SevenNet-l3i5 (machine-learned potential) predicts that the (100) surface of RbCu2I3 (Pnma) (13.9 Å film) has a γ_surf of 0.05 J/m².
DFT-PBEsol gives the (10-10) facet of Y₂BaS₃ (P-3m1, no. 164) (3.4 Å film) a γ_surf of 1.30 J/m².